Simulation summary

Task: estimate the r²SCAN+U result for Fe2GeO4 (Fd-3m).
Answer: net moment 0.00 μB per atom

Q: What does r²SCAN+rVV10 give for LiTl₂ScCl₆ (No. 225)?
A: The net moment is 0.00 μB per atom.

Q: What does r²SCAN give for LiPSe₃ (No. 12)?
A: The net moment is 0.00 μB per atom.

Q: What does r²SCAN give for MgNbB₄ (No. 71)?
A: The net moment is 0.00 μB per atom.

Q: What does r²SCAN+rVV10 give for KInSnTe₄ (No. 23)?
A: The net moment is 0.00 μB per atom.

Q: What does r²SCAN+rVV10 give for BaInTeF (No. 129)?
A: The net moment is 0.00 μB per atom.

Task: estimate the r²SCAN result for CsZnInTe₃ (No. 31).
Answer: net moment 0.00 μB per atom

Task: estimate the GGA-PBEsol result for CoBe₂Si (No. 139).
Answer: net moment 0.00 μB per atom